When ordered Ta₀.₂₅Nb₀.₇₅N in C2 is calculated with rSCAN, the energy of mixing from NbN and TaN in the I41md structure is -2.033 meV/atom.